DFT results

r²SCAN gives Zn3Si5N8 (P1, triclinic) a compression modulus of 172 GPa.

r²SCAN+U gives MnTi3O8 (P2, monoclinic) a compression modulus of 231 GPa.

r²SCAN predicts that Li4CaGd2Al2N6 (C2/m, monoclinic) has a compression modulus of 116 GPa.

r²SCAN+rVV10 predicts that LiCuSiS3 (Cc) has a compression modulus of 61 GPa.

r²SCAN+U gives Sr5Ni8Co10O36 (P-1, triclinic) a compression modulus of 105 GPa.

r²SCAN gives RhIrPt (Cmcm, orthorhombic) a compression modulus of 304 GPa.

r²SCAN gives Sr4Ir6O19 (I23, cubic) a compression modulus of 112 GPa.

r²SCAN gives Na2WO4 (C2/c, monoclinic) a compression modulus of 33 GPa.

r²SCAN+U predicts that ZnNiSnO4 (Imma, orthorhombic) has a compression modulus of 169 GPa.

r²SCAN+rVV10 gives Hf3Ti3Os8Sn2 (Pm-3m, cubic) a compression modulus of 254 GPa.

r²SCAN gives Ce2SbO2 (P-3m1, trigonal) a compression modulus of 77 GPa.

r²SCAN+rVV10 gives CuIn2AsSe2 (I-4m2, tetragonal) a compression modulus of 63 GPa.

r²SCAN gives TaCo2Zn (Fm-3m, cubic) a compression modulus of 194 GPa.

r²SCAN gives Au3Ti6N4 (P3m1) a compression modulus of 192 GPa.

r²SCAN predicts that BaCaPd4Si4 (C2, monoclinic) has a compression modulus of 97 GPa.

r²SCAN predicts that SrCaBN2Cl (Pnma, orthorhombic) has a compression modulus of 57 GPa.